DFT results

amorphous Al$_2$O$_3$ with 7.2 OH/nm², reaction O-[C8H11O2Si]* + MoCl5 → O-MoCl4* + [C8H11O2Si]Cl at a full inhibitor layer of trimethoxy(phenyl)silane (bound by SiPh(OMe)3 + H* → SiC8H11O2* + CH4O; 1.8 per nm²), 1.11 nm² cell; r2SCAN+rVV10 (remark: an unconfirmed saddle; one patch of a glass that a learned potential made; the slab has a lower form); reacting Si-Cl distance at the transition state: 2.14 Å; reacting Mo-O distance at the transition state: 1.74 Å; reacting Si-O distance at the transition state: 2.06 Å; reacting Mo-Cl distance at the transition state: 2.92 Å